Relaxed structures from a DFT study of Ni on Zn's site in ZnS (F-43m)

They can include metastable forms and reference structures, such as a clean host or a free molecule. Learned potentials proposed many of the starting structures, and made any amorphous part.

A periodic cell (NiS108Zn107, charge -1, net moment 1 μB), relaxed in HSE06:
216
Lattice="0 16.1704 0 -16.1704 0 0 0 0 16.1704" pbc="T T T"
Zn -10.796 0.001 0.002
Zn -5.373 -0.001 -0.001
Ni -0.035 0.033 0.036
Zn -13.497 2.674 0.024
Zn -8.084 2.691 0
Zn -10.779 5.389 0.001
Zn 0.001 5.373 -0.001
Zn -13.478 8.085 0
Zn -8.086 8.086 -0.001
Zn -2.691 8.084 0
Zn -10.789 10.789 -0.002
Zn -5.389 10.779 0.001
Zn -0.001 10.796 0.002
Zn -8.085 13.478 0
Zn -2.674 13.497 0.024
S -14.812 1.33 1.331
S -9.433 1.347 1.348
S -4.029 1.344 1.344
S -12.119 4.049 1.346
S -6.734 4.04 1.348
S -1.343 4.028 1.344
S -14.822 6.734 1.347
S -9.429 6.739 1.348
S -4.039 6.734 1.348
S -12.127 9.432 1.348
S -6.738 9.429 1.348
S -1.347 9.433 1.347
S -9.431 12.127 1.348
S -4.049 12.119 1.346
S -6.734 14.823 1.347
S -1.331 14.813 1.332
S -14.822 12.131 1.351
S -12.13 14.822 1.351
Zn -13.497 0.024 2.675
Zn -8.084 -0.001 2.692
Zn -16.13 2.661 2.662
Zn -10.786 2.694 2.694
Zn -5.375 2.683 2.684
Zn -13.474 5.382 2.693
Zn -8.082 5.386 2.693
Zn -2.683 5.374 2.684
Zn -10.781 8.085 2.694
Zn -5.386 8.082 2.693
Zn 0.001 8.084 2.692
Zn -13.481 10.788 2.688
Zn -8.085 10.781 2.694
Zn -2.694 10.786 2.694
Zn -10.788 13.481 2.689
Zn -5.382 13.474 2.693
Zn -0.024 13.497 2.675
Zn -2.662 16.131 2.663
S -12.119 1.346 4.05
S -6.734 1.347 4.04
S -1.343 1.344 4.029
S -14.822 4.043 4.043
S -9.43 4.043 4.043
S -4.039 4.04 4.04
S -12.126 6.738 4.044
S -6.736 6.736 4.043
S -1.347 6.734 4.04
S -14.82 9.431 4.043
S -9.432 9.432 4.044
S -4.042 9.43 4.043
S -12.126 12.126 4.044
S -6.738 12.126 4.044
S -1.345 12.119 4.05
S -14.819 14.82 4.039
S -9.431 14.821 4.043
S -4.043 14.822 4.044
Zn -10.779 0 5.39
Zn 0.002 -0.001 5.373
Zn -13.474 2.693 5.383
Zn -8.082 2.692 5.387
Zn -2.683 2.683 5.375
Zn -16.167 5.385 5.386
Zn -10.78 5.388 5.389
Zn -5.385 5.385 5.386
Zn -13.475 8.085 5.389
Zn -8.084 8.084 5.389
Zn -2.692 8.082 5.387
Zn -10.782 10.782 5.389
Zn -5.388 10.78 5.389
Zn 0 10.779 5.39
Zn -13.481 13.481 5.383
Zn -8.085 13.475 5.389
Zn -2.693 13.474 5.383
Zn -5.386 16.167 5.386
S -14.822 1.346 6.735
S -9.429 1.347 6.739
S -4.039 1.347 6.735
S -12.126 4.043 6.739
S -6.736 4.042 6.737
S -1.347 4.04 6.735
S -14.822 6.738 6.739
S -9.432 6.738 6.738
S -4.042 6.736 6.737
S -12.127 9.433 6.74
S -6.738 9.432 6.738
S -1.347 9.429 6.739
S -14.821 12.127 6.739
S -9.433 12.128 6.74
S -4.043 12.126 6.738
S -12.127 14.821 6.739
S -6.738 14.822 6.739
S -1.346 14.823 6.735
Zn -13.478 -0.001 8.085
Zn -2.691 -0.001 8.085
Zn -10.781 2.693 8.085
Zn -5.386 2.692 8.083
Zn 0.001 2.691 8.085
Zn -13.475 5.388 8.085
Zn -8.084 5.388 8.084
Zn -2.692 5.386 8.083
Zn -16.168 8.086 8.087
Zn -10.781 8.085 8.086
Zn -5.388 8.084 8.084
Zn -13.476 10.783 8.088
Zn -8.085 10.78 8.086
Zn -2.693 10.781 8.085
Zn -10.783 13.476 8.088
Zn -5.388 13.475 8.085
Zn 0.001 13.478 8.085
Zn -8.086 16.168 8.087
S -12.127 1.348 9.432
S -6.738 1.347 9.43
S -1.347 1.347 9.433
S -14.82 4.042 9.432
S -9.432 4.043 9.433
S -4.042 4.043 9.43
S -12.127 6.739 9.434
S -6.738 6.738 9.432
S -1.347 6.739 9.43
S -14.823 9.435 9.436
S -9.434 9.434 9.434
S -4.043 9.432 9.432
S -12.13 12.13 9.437
S -6.739 12.128 9.434
S -1.347 12.127 9.432
S -14.824 14.824 9.435
S -9.435 14.824 9.436
S -4.042 14.821 9.431
Zn -5.389 0 10.78
Zn -0.001 0.001 10.797
Zn -13.481 2.688 10.789
Zn -8.085 2.693 10.781
Zn -2.694 2.694 10.787
Zn -10.782 5.389 10.782
Zn -5.388 5.388 10.78
Zn 0 5.389 10.78
Zn -13.476 8.087 10.784
Zn -8.085 8.085 10.781
Zn -2.693 8.085 10.782
Zn -16.168 10.789 10.79
Zn -10.783 10.783 10.784
Zn -5.389 10.782 10.782
Zn -13.479 13.479 10.793
Zn -8.087 13.476 10.784
Zn -2.688 13.481 10.789
Zn -10.789 16.168 10.79
S -9.432 1.348 12.128
S -4.049 1.346 12.119
S -14.822 1.35 12.131
S -12.126 4.043 12.127
S -6.738 4.043 12.127
S -1.345 4.049 12.12
S -14.821 6.738 12.128
S -9.433 6.739 12.128
S -4.043 6.738 12.127
S -12.13 9.437 12.131
S -6.739 9.433 12.128
S -1.347 9.432 12.128
S -14.83 12.136 12.137
S -9.436 12.13 12.131
S -4.043 12.126 12.127
S -12.136 14.83 12.137
S -6.738 14.821 12.127
S -1.35 14.822 12.131
Zn -8.085 -0.001 13.479
Zn -2.674 0.024 13.497
Zn -10.788 2.688 13.482
Zn -5.382 2.693 13.474
Zn -0.023 2.674 13.498
Zn -13.481 5.382 13.482
Zn -8.085 5.388 13.476
Zn -2.693 5.382 13.474
Zn -10.783 8.087 13.477
Zn -5.388 8.085 13.476
Zn 0.001 8.085 13.479
Zn -13.48 10.793 13.48
Zn -8.087 10.783 13.477
Zn -2.688 10.788 13.482
Zn -16.149 13.518 13.519
Zn -10.793 13.479 13.48
Zn -5.382 13.481 13.481
Zn -13.517 16.149 13.518
S -6.734 1.346 14.823
S -1.33 1.33 14.813
S -12.13 1.35 14.822
S -14.82 4.039 14.82
S -9.431 4.042 14.821
S -4.043 4.043 14.823
S -12.127 6.738 14.822
S -6.738 6.738 14.823
S -1.346 6.734 14.823
S -14.824 9.434 14.825
S -9.435 9.435 14.824
S -4.042 9.431 14.821
S -12.136 12.136 14.831
S -6.738 12.127 14.822
S -1.35 12.131 14.822
S -9.434 14.824 14.825
S -4.039 14.82 14.82
S -14.866 14.867 14.867
Zn -2.661 2.661 16.131
Zn -13.518 13.518 16.15
Zn -5.385 5.385 16.168

A periodic cell (NiS108Zn107, net moment 2 μB), relaxed in HSE06:
216
Lattice="0 16.1704 0 -16.1704 0 0 0 0 16.1704" pbc="T T T"
Zn -8.084 2.695 -0.001
Zn -10.783 5.387 -0.002
Zn -5.383 5.383 -0.002
Zn -13.476 8.086 -0.001
Zn -2.695 8.085 0
Zn -10.788 10.788 -0.002
Zn -5.399 10.771 -0.001
Zn -0.002 10.781 0.002
Zn -8.085 13.475 0
Zn -2.716 13.454 0.004
Zn -5.389 16.168 0.002
Ni -0.053 16.117 0.053
S -14.845 1.325 1.285
S -9.432 1.348 1.347
S -4.037 1.345 1.346
S -12.132 4.038 1.343
S -6.736 4.041 1.346
S -1.344 4.041 1.344
S -14.823 6.739 1.347
S -9.436 6.735 1.347
S -4.041 6.736 1.347
S -12.129 9.435 1.346
S -6.744 9.427 1.349
S -1.349 9.433 1.349
S -14.826 12.133 1.346
S -9.434 12.129 1.347
S -12.129 14.826 1.344
S -6.737 14.822 1.349
S -4.057 12.113 1.355
S -1.389 14.782 1.388
Zn -13.495 0.006 2.671
Zn -8.085 0 2.695
Zn -16.164 2.675 2.671
Zn -10.784 2.693 2.692
Zn -5.387 2.694 2.692
Zn -13.477 5.386 2.692
Zn -8.086 5.388 2.693
Zn -2.693 5.387 2.692
Zn -10.783 8.084 2.693
Zn -5.392 8.08 2.695
Zn 0 8.085 2.695
Zn -13.477 10.783 2.692
Zn -8.09 10.778 2.695
Zn -2.7 10.773 2.699
Zn -10.783 13.478 2.692
Zn -5.397 13.471 2.699
Zn -0.004 13.455 2.715
Zn -2.716 16.167 2.715
S -12.141 1.343 4.029
S -6.737 1.348 4.041
S -1.346 1.345 4.037
S -14.827 4.03 4.029
S -9.435 4.04 4.04
S -4.041 4.041 4.041
S -12.13 6.735 4.04
S -6.74 6.734 4.043
S -1.347 6.736 4.041
S -14.823 9.434 4.041
S -9.436 9.431 4.043
S -4.047 9.426 4.047
S -12.129 12.129 4.041
S -6.744 12.124 4.047
S -14.825 14.824 4.037
S -9.434 14.823 4.041
S -1.355 12.113 4.057
S -4.057 14.816 4.057
Zn -10.787 0.001 5.382
Zn -5.399 0 5.399
Zn -13.478 2.693 5.385
Zn -8.086 2.694 5.388
Zn -2.692 2.694 5.387
Zn -10.781 5.389 5.388
Zn -5.39 5.387 5.39
Zn 0.002 5.383 5.382
Zn -13.476 8.084 5.388
Zn -8.087 8.084 5.39
Zn -2.695 8.08 5.392
Zn -10.783 10.781 5.39
Zn -5.393 10.777 5.393
Zn 0 10.772 5.399
Zn -13.477 13.478 5.387
Zn -8.09 13.475 5.392
Zn -2.7 13.471 5.397
Zn -0.002 16.168 5.389
S -14.824 1.346 6.735
S -9.435 1.346 6.733
S -4.041 1.348 6.736
S -12.13 4.041 6.734
S -6.738 4.04 6.738
S -1.346 4.041 6.736
S -14.825 6.735 6.733
S -9.434 6.736 6.737
S -4.043 6.734 6.74
S -12.13 9.433 6.737
S -6.74 9.43 6.74
S -1.349 9.427 6.744
S -14.822 12.129 6.736
S -9.436 12.127 6.74
S -4.047 12.124 6.744
S -12.129 14.824 6.736
S -6.744 14.821 6.744
S -1.349 14.822 6.737
Zn -13.476 0.001 8.084
Zn -8.089 0.002 8.089
Zn -2.695 0 8.085
Zn -10.779 2.695 8.082
Zn -5.388 2.694 8.086
Zn 0.001 2.695 8.084
Zn -13.475 5.391 8.082
Zn -8.084 5.39 8.084
Zn -2.693 5.387 8.086
Zn -16.168 8.081 8.089
Zn -10.781 8.086 8.084
Zn -5.39 8.084 8.087
Zn -13.476 10.782 8.086
Zn -8.087 10.78 8.087
Zn -2.695 10.778 8.09
Zn -10.783 13.477 8.086
Zn -5.392 13.475 8.09
Zn 0 13.475 8.085
S -12.126 1.348 9.429
S -6.733 1.346 9.435
S -1.347 1.348 9.432
S -14.822 4.045 9.429
S -9.431 4.042 9.431
S -4.04 4.04 9.435
S -12.128 6.739 9.431
S -6.737 6.736 9.434
S -1.347 6.735 9.436
S -14.825 9.437 9.435
S -9.434 9.433 9.434
S -4.043 9.431 9.436
S -12.13 12.13 9.435
S -6.74 12.127 9.436
S -1.347 12.129 9.434
S -14.823 14.823 9.432
S -9.436 14.823 9.436
S -4.041 14.823 9.434
Zn -16.168 0.002 10.779
Zn -10.783 0.001 10.783
Zn -5.382 0.001 10.787
Zn -13.47 2.7 10.774
Zn -8.082 2.695 10.779
Zn -2.692 2.693 10.784
Zn -10.777 5.393 10.777
Zn -5.388 5.389 10.781
Zn 0.001 5.387 10.783
Zn -13.475 8.089 10.779
Zn -8.084 8.086 10.78
Zn -2.693 8.084 10.783
Zn -10.781 10.782 10.781
Zn -5.39 10.781 10.783
Zn 0.002 10.788 10.787
Zn -13.477 13.478 10.784
Zn -8.086 13.477 10.783
Zn -2.692 13.478 10.784
S -9.429 1.348 12.126
S -4.029 1.343 12.141
S -14.817 1.353 12.118
S -12.124 4.046 12.124
S -6.734 4.041 12.13
S -1.343 4.038 12.132
S -14.822 6.741 12.126
S -9.431 6.739 12.128
S -4.04 6.735 12.13
S -12.13 9.437 12.13
S -6.738 9.433 12.13
S -1.346 9.435 12.129
S -14.827 12.141 12.141
S -9.435 12.13 12.13
S -4.041 12.129 12.129
S -12.132 14.827 12.132
S -6.736 14.824 12.129
S -1.344 14.826 12.129
Zn -13.476 0.014 13.477
Zn -8.084 0.001 13.476
Zn -2.671 0.006 13.495
Zn -16.157 2.694 13.477
Zn -10.774 2.7 13.47
Zn -5.386 2.693 13.478
Zn -13.47 5.396 13.47
Zn -8.082 5.391 13.475
Zn -2.692 5.386 13.477
Zn -10.779 8.089 13.475
Zn -5.388 8.084 13.476
Zn 0.001 8.086 13.476
Zn -13.478 10.785 13.478
Zn -8.086 10.782 13.476
Zn -2.692 10.783 13.477
Zn -16.164 13.5 13.495
Zn -10.784 13.478 13.477
Zn -5.387 13.478 13.477
S -6.736 1.346 14.824
S -1.286 1.325 14.845
S -12.118 1.353 14.817
S -9.429 4.045 14.822
S -4.029 4.03 14.827
S -14.817 4.052 14.817
S -12.126 6.741 14.822
S -6.733 6.735 14.824
S -1.347 6.739 14.822
S -14.824 9.435 14.824
S -9.435 9.437 14.824
S -4.041 9.434 14.822
S -12.141 12.141 14.827
S -6.737 12.129 14.822
S -1.346 12.133 14.825
S -9.432 14.823 14.822
S -4.037 14.824 14.825
S -14.845 14.885 14.845
Zn -10.779 0.002 16.168
Zn -13.476 2.694 16.156
Zn -2.671 2.675 16.164
Zn -16.168 5.391 16.168
Zn -8.089 8.081 16.168
Zn -13.495 13.5 16.164

A periodic cell (NiS108Zn107, charge -1, net moment 1 μB), relaxed in HSE06:
216
Lattice="0 16.1704 0 -16.1704 0 0 0 0 16.1704" pbc="T T T"
Zn -5.374 0.001 0.002
Zn -13.518 2.652 0.021
Zn -8.086 2.691 0.001
Zn -10.79 5.381 0.003
Zn -5.391 5.39 0.001
Zn -0.002 5.373 -0.001
Zn -13.479 8.085 0.001
Zn -8.088 8.083 0.002
Zn -2.692 8.085 0.001
Zn -10.781 10.78 0.001
Zn -5.387 10.784 0.004
Zn 0 10.797 0.002
Zn -8.085 13.478 0.001
Zn -2.663 13.507 0.04
Zn -10.797 16.169 -0.001
S -14.867 1.304 1.304
S -9.435 1.346 1.347
S -12.137 4.034 1.34
S -6.739 4.043 1.349
S -1.351 4.039 1.349
S -14.825 6.735 1.347
S -9.436 6.734 1.347
S -4.043 6.739 1.35
S -12.128 9.431 1.35
S -6.739 9.431 1.348
S -1.347 9.435 1.348
S -9.432 12.127 1.35
S -4.044 12.126 1.348
S -12.132 14.819 1.349
S -6.736 14.823 1.348
S -4.04 1.35 1.351
S -14.821 12.131 1.351
S -1.332 14.838 1.357
Zn -13.519 0.02 2.653
Zn -8.086 0 2.692
Zn -16.15 2.652 2.653
Zn -10.794 2.69 2.691
Zn -5.383 2.689 2.69
Zn -13.481 5.377 2.691
Zn -8.089 5.386 2.695
Zn -2.689 5.382 2.69
Zn -10.784 8.082 2.695
Zn -5.39 8.085 2.696
Zn 0 8.085 2.692
Zn -13.482 10.788 2.69
Zn -8.086 10.781 2.696
Zn -2.694 10.787 2.697
Zn -10.789 13.482 2.69
Zn -5.384 13.477 2.697
Zn -0.025 13.495 2.673
Zn -2.675 16.146 2.673
S -12.137 1.339 4.035
S -6.739 1.349 4.044
S -1.351 1.348 4.04
S -14.831 4.034 4.035
S -9.438 4.039 4.04
S -4.044 4.043 4.044
S -12.131 6.733 4.041
S -6.74 6.736 4.043
S -1.349 6.738 4.043
S -14.822 9.431 4.044
S -9.434 9.43 4.043
S -4.044 9.432 4.045
S -12.127 12.127 4.044
S -6.739 12.127 4.045
S -14.823 14.819 4.04
S -9.433 14.822 4.043
S -1.346 12.121 4.051
S -4.05 14.824 4.051
Zn -10.79 0.001 5.382
Zn -5.39 -0.001 5.391
Zn -13.481 2.69 5.378
Zn -8.089 2.693 5.387
Zn -2.689 2.688 5.383
Zn -10.784 5.386 5.388
Zn -5.39 5.388 5.389
Zn 0.001 5.381 5.382
Zn -13.477 8.082 5.387
Zn -8.087 8.084 5.39
Zn -2.694 8.085 5.39
Zn -10.783 10.781 5.389
Zn -5.389 10.781 5.391
Zn -0.001 10.78 5.391
Zn -13.482 13.482 5.383
Zn -8.086 13.476 5.39
Zn -2.695 13.476 5.385
Zn -0.002 16.169 5.374
S -14.825 1.346 6.736
S -9.436 1.346 6.735
S -4.043 1.349 6.74
S -12.131 4.039 6.734
S -6.74 4.042 6.737
S -1.349 4.042 6.739
S -14.825 6.734 6.735
S -9.435 6.736 6.737
S -4.044 6.738 6.739
S -12.129 9.43 6.737
S -6.739 9.432 6.739
S -1.348 9.431 6.742
S -14.822 12.127 6.74
S -9.433 12.126 6.739
S -4.044 12.127 6.741
S -12.128 14.822 6.739
S -6.74 14.822 6.742
S -1.348 14.823 6.738
Zn -13.48 0 8.086
Zn -8.087 0.001 8.084
Zn -2.692 0 8.087
Zn -10.785 2.693 8.083
Zn -5.39 2.694 8.086
Zn -0.001 2.691 8.086
Zn -13.477 5.386 8.083
Zn -8.087 5.389 8.085
Zn -2.694 5.389 8.086
Zn -10.782 8.084 8.085
Zn -5.389 8.086 8.087
Zn 0.001 8.083 8.084
Zn -13.476 10.781 8.086
Zn -8.085 10.781 8.087
Zn -2.693 10.783 8.089
Zn -10.782 13.476 8.086
Zn -5.387 13.477 8.089
Zn 0 13.478 8.087
S -12.128 1.348 9.432
S -6.739 1.347 9.432
S -1.347 1.347 9.436
S -14.822 4.043 9.432
S -9.434 4.042 9.431
S -4.044 4.044 9.433
S -12.129 6.736 9.431
S -6.739 6.738 9.433
S -1.349 6.74 9.432
S -14.823 9.431 9.432
S -9.433 9.432 9.433
S -4.043 9.434 9.435
S -12.127 12.127 9.433
S -6.737 12.127 9.435
S -1.348 12.13 9.436
S -14.824 14.823 9.436
S -9.43 14.822 9.432
S -4.041 14.822 9.436
Zn -10.781 -0.001 10.781
Zn -5.387 0.002 10.785
Zn 0 0 10.798
Zn -13.482 2.689 10.789
Zn -8.086 2.694 10.782
Zn -2.694 2.696 10.788
Zn -10.783 5.388 10.782
Zn -5.389 5.39 10.783
Zn -0.001 5.39 10.781
Zn -13.476 8.085 10.782
Zn -8.085 8.086 10.783
Zn -2.693 8.087 10.784
Zn -16.168 10.784 10.785
Zn -10.781 10.781 10.783
Zn -5.386 10.784 10.786
Zn -13.475 13.477 10.788
Zn -8.083 13.477 10.784
Zn -2.684 13.486 10.796
S -14.821 1.35 12.132
S -9.432 1.349 12.128
S -4.044 1.347 12.128
S -12.127 4.043 12.128
S -6.739 4.044 12.128
S -1.347 4.05 12.122
S -14.822 6.739 12.128
S -9.433 6.738 12.127
S -4.044 6.74 12.128
S -12.127 9.432 12.128
S -6.737 9.434 12.129
S -1.348 9.435 12.131
S -14.823 12.127 12.128
S -9.431 12.127 12.128
S -4.041 12.13 12.131
S -12.12 14.824 12.122
S -6.735 14.822 12.131
S -1.345 14.826 12.142
Zn -8.085 0 13.479
Zn -2.663 0.039 13.509
Zn -10.789 2.688 13.483
Zn -5.384 2.696 13.478
Zn -0.025 2.672 13.497
Zn -13.482 5.382 13.483
Zn -8.086 5.389 13.478
Zn -2.695 5.384 13.477
Zn -10.782 8.085 13.478
Zn -5.387 8.087 13.479
Zn 0 8.085 13.479
Zn -13.475 10.787 13.478
Zn -8.083 10.783 13.479
Zn -2.684 10.795 13.487
Zn -16.132 13.508 13.51
Zn -10.787 13.476 13.477
Zn -5.376 13.486 13.488
Zn -13.498 16.146 13.497
S -12.132 1.348 14.82
S -6.736 1.347 14.824
S -1.331 1.356 14.841
S -14.823 4.039 14.82
S -9.433 4.042 14.823
S -4.05 4.051 14.825
S -12.128 6.738 14.823
S -6.74 6.741 14.823
S -1.348 6.737 14.824
S -14.824 9.435 14.824
S -9.43 9.431 14.823
S -4.041 9.435 14.823
S -12.12 12.121 14.825
S -6.735 12.13 14.823
S -1.345 12.141 14.827
S -14.814 14.839 14.84
S -9.434 14.823 14.824
S -4.03 14.826 14.827
Zn -2.675 2.673 16.147
Zn -13.498 13.495 16.147
Ni -0.035 16.136 16.138
